{"compound": "Sr2SF2", "space_group": "P-3m1", "method": "r²SCAN", "electronic contribution to the dielectric constant from r2SCAN": 3.03}
{"compound": "orthorhombic lanthanum scandate", "space_group": "Pnma", "method": "r²SCAN", "electronic contribution to the dielectric constant from r2SCAN": 4.63}
{"compound": "In3CuP2Te2", "space_group": "P-4m2", "method": "r²SCAN", "electronic contribution to the dielectric constant from r2SCAN": 11.34}
{"compound": "BaMg2Ga2N4", "space_group": "Cm", "method": "r²SCAN", "electronic contribution to the dielectric constant from r2SCAN": 5.79}
{"compound": "ZnCd2Te2Se", "space_group": "Imm2", "method": "r²SCAN", "electronic contribution to the dielectric constant from r2SCAN": 7.42}
{"compound": "SrZn2Te3", "space_group": "Cc", "method": "r²SCAN", "electronic contribution to the dielectric constant from r2SCAN": 7.08}
{"compound": "MgCdZn2S4", "space_group": "I-42m", "method": "r²SCAN", "electronic contribution to the dielectric constant from r2SCAN": 4.98}
{"compound": "Ge2SiO6", "space_group": "Ibam", "method": "r²SCAN", "electronic contribution to the dielectric constant from r2SCAN": 2.49}
{"compound": "HgAg2GeSe2S2", "space_group": "Pc", "method": "r²SCAN", "electronic contribution to the dielectric constant from r2SCAN": 8.36}
{"compound": "In5AgTe8", "space_group": "P-42m", "method": "r²SCAN", "electronic contribution to the dielectric constant from r2SCAN": 9.37}
{"compound": "chalcopyrite AgGaSe2", "space_group": "I-42d", "method": "r²SCAN", "electronic contribution to the dielectric constant from r2SCAN": 7.75, "observed": "electronic permittivity = 6.8 (298 K)"}
{"compound": "cristobalite-type boron arsenate", "method": "r²SCAN", "electronic contribution to the dielectric constant from r2SCAN": 2.85}
{"compound": "ZnMgTe2", "space_group": "P-4m2", "method": "r²SCAN", "electronic contribution to the dielectric constant from r2SCAN": 6.26}
{"compound": "Cd3SbO7B", "space_group": "Pna2_1", "method": "r²SCAN", "electronic contribution to the dielectric constant from r2SCAN": 3.81}
{"compound": "Na2W2O7 (sodium ditungstate)", "space_group": "Cmc2_1", "method": "r²SCAN", "electronic contribution to the dielectric constant from r2SCAN": 4.30}
{"compound": "Ag3BiSe3", "space_group": "R3c", "method": "r²SCAN", "electronic contribution to the dielectric constant from r2SCAN": 11.03}
{"compound": "CdMg2O3", "space_group": "Immm", "method": "r²SCAN", "electronic contribution to the dielectric constant from r2SCAN": 3.78}
{"compound": "CdI2-type hafnium disulfide", "method": "r²SCAN", "electronic contribution to the dielectric constant from r2SCAN": 7.51, "observed": "electronic permittivity = 6.2 (in the basal plane, infrared reflectivity)"}
{"compound": "SnIn2ZnO6", "space_group": "R3", "method": "r²SCAN", "electronic contribution to the dielectric constant from r2SCAN": 4.36}
{"compound": "yttrium hafnate pyrochlore", "method": "r²SCAN", "electronic contribution to the dielectric constant from r2SCAN": 4.20}
{"compound": "Ag2BaSiS4", "space_group": "I222", "method": "r²SCAN", "electronic contribution to the dielectric constant from r2SCAN": 5.62}
{"compound": "Al2CS", "space_group": "I-42d", "method": "r²SCAN", "electronic contribution to the dielectric constant from r2SCAN": 6.02}
{"compound": "SiC6P2H18Cl4", "space_group": "P21/c", "method": "r²SCAN", "electronic contribution to the dielectric constant from r2SCAN": 2.83}
{"compound": "Zn3MgO4", "space_group": "Pm-3m", "method": "r²SCAN", "electronic contribution to the dielectric constant from r2SCAN": 4.32}